MoHg7P13 (space group P-3); r2SCAN+rVV10 (remark: the magnetic order is undecided); largest local moment 1.76 μB; μ_0M_s 0.00 T; energy by which FM order is favored over the best competing order -1 meV per magnetic atom
MgCd4O5 (space group C2/m), (31-2) surface; DFT-r2SCAN; ionization potential (IP) 5.01 eV
Y6In2O (space group Fm-3m); DFT-r2SCAN; enthalpy of formation -0.99 eV/atom
orthorhombic palladium diselenide, hydrogen interstitial; the study of a defect (r2SCAN+rVV10, against HSE06's band edges); defect formation energy at mid-gap under the most favorable growth conditions 1.46 eV
Fe5Pt4Ge (space group P4/m); DFT-r2SCAN; volume 13.8 Å³/atom
Sr3CuP2 (space group P3m1); r2SCAN+rVV10; enthalpy of formation -0.90 eV/atom
BiAs3O9 (space group P-3m1); DFT-r2SCAN; enthalpy of formation -1.30 eV/atom
T2-MgAl2C2; HSE06+D3; enthalpy of formation -0.20 eV/atom
KGaTe2 (space group I4/mcm), temperature: 300; Boltzmann equation in r2SCAN; average κL at 300 K (BTE, r2SCAN) 1.73 W m⁻¹ K⁻¹; lowest directional κL at 300 K (r2SCAN, phonon BTE) 0.86 W m⁻¹ K⁻¹; r2SCAN Boltzmann-transport lattice thermal conductivity anisotropy (highest/lowest direction) at 300 K 4.02; average phonon broadening relative to mode frequency at 300 K from the BTE with the r2SCAN functional 2.20 %; coherence fraction κC/(κP + κC) at 300 K from r2SCAN BTE calculations 4.00 %
Gd8AuGa7O24 (110) surface (space group P-1); DFT-r2SCAN; surface energy 1.11 J/m2
InAsO4 (space group P21/c); r2SCAN+rVV10; incompressibility 56 GPa
Lu3GeNb3WO16 (space group P1); DD-RSH-CAM with spin-orbit coupling; theoretical E_gap 3.13 eV